First-principles data

* HgCl2 [Pnma]: DFT-LDA calculated lowest direct bandgap 2.60 eV; vs measured: band gap = 4.4 eV
* beta-Ga2O3 [C2/m]: HSEsol calculated lowest direct bandgap 4.29 eV; vs measured: smallest direct gap = 4.9 eV (β, ARPES)